Ti4MoGe3 (I4/mcm) by DFT-r2SCAN → modulus of rigidity (G) 83 GPa, Young's modulus 212 GPa
Ag2SiO3(O2) (I4_1/a) by DFT-r2SCAN → total magnetic moment per atom 0.0 μ_B/atom